Simulation summary

Q: What does DFT (r2SCAN) give for SnSi37 in R3?
A: The ρ is 2.47 g cm⁻³, the energy above the convex hull of competing phases is 15 meV/atom and the cohesive energy Ec is 4.62 eV per atom.